Ru₂GeSn in P4/mmm, no. 123 was studied in PET-OMat-S (machine-learned potential), where its lowest q = 0 optical phonon frequency ν_opt (minus sign if imaginary) equals 84.69 1/cm.